- ordered AlP₀.₂₅As₀.₇₅ in #38, neutral interstitial P, cell size N_atoms = 64: HSEsol calculated largest gap near E_F 0.897 eV, calculated HOMO-LUMO gap 0.661 eV, M_tot per cell 1 μ_B, largest on-site spin moment 0.134 μ_B
- rock-salt LaS, S-site Se, 3.7% Se doping: DFT (PBE) near-Fermi-level density of states (DOS, window half-width ≈ 0.4 eV) 0.448 states/eV per atom